First-principles data

the reaction Ir(acac)(CO)2* → Ir(acac)(CO)* + CO* on Ir(211) precovered with 4.4 Al per nm², 1.82 nm² cell, acac: acetylacetonate / harmonic transition-state theory on optB88-vdW//rev-vdW-DF2 (remark: the same calculation in rev-vdW-DF2 missed its lab check on clean surfaces' barriers; only an estimate, as no saddle converged; may be too fast, as any rise to the separated fragments isn't counted) / log10 of the reaction probability per incident gas molecule at 300 °C 0.0
Ru(acac)2(CO)₂(ads) → Ru(acac)2(CO)(ads) + CO(ads) on O-precovered Ru(0001) (7.5 O/nm²), 1.59 nm² cell, acac: acetylacetonate / harmonic transition-state theory on rev-vdW-DF2 (remark: this method missed its lab check on clean surfaces' barriers; any barrier to entering the layer is left out; may be too fast, as any rise to the separated fragments isn't counted) / log10 γ (reaction probability per gas-phase collision with the surface, no blocking by the layer, 300 °C) 0.0
reaction Rh(Me-amd)(CO)2* → Rh(CO)2* + Me-amd* on Rh(111) precovered with 15.9 Zn per nm², 1.57 nm² cell, Me-amd: N,N'-dimethylacetamidinate / harmonic transition-state theory on RPBE//rev-vdW-DF2 (remark: the saddle is mainly another motion than the bond's breaking; may be too fast, as any rise to the separated fragments isn't counted) / log10 of the reaction probability per incident gas molecule at 300 °C -13.0
elementary step CH₃CH₂I* → C₂H₅* + I* on O-covered Mo(110) with 10.7 preadsorbed O atoms per nm², 1.12 nm² of surface per periodic cell / harmonic transition-state theory on RPBE//rev-vdW-DF2 (remark: the layer has a lower arrangement that the search missed; the barrier may be too high, as the path starts above the reactants' lowest state; the layer rearranges into a higher form than its reference, and a lower one may exist; any barrier to entering the layer is left out) / log10 γ (reaction probability per gas-phase collision with the surface, no blocking by the layer, 300 °C) -11.7